{"compound": "uncharged aqueous species [Cu(OH)3(H2O)]", "system": "singlet with a square-planar ligand arrangement", "method": "B3LYP-D4/C-PCM with no outer waters", "d_min(Cu–OH) [Å]": 1.803, "largest Cu–O(hydroxido) bond distance [Å]": 1.821, "distance between copper and the coordinated water oxygen [Å]": 1.941}